r2SCAN+rVV10 gives the band of the Si-O stretch of OH bonded to Si (2 modes per cell) at the reacting site before the step O-Ru(C5H5)* + H2O + H2O → O-Ru(OH)* + CpH + H2O (earlier: RuCp2 binds at O-H and loses Cp as CpH) on (101)-oriented alpha-cristobalite SiO₂ with 4.9 Q3 Si-OH surface sites per nm² (in-plane cell area of 1.6 nm²) (remark: such values missed their lab check in r2SCAN+rVV10) an intensity-weighted average harmonic wavenumber of 919 cm^-1 and a harmonic frequency with H replaced by D of 923 cm^-1.